DFT results

BaCo2B2 (space group I4/mmm) by r2SCAN → atomic volume 14.9 A^3/atom
SmBiTe3 (space group R3m) by HSE06 (remark: 4f levels left out) → calculated band gap E_g 1.42 eV
Rh2CdSi (space group P4/mmm) by r2SCAN → K_0 184 GPa
DyNiGa2(010) slab (space group Cmcm), NSP calculation by r2SCAN → surface energy σ 1.31 J m-2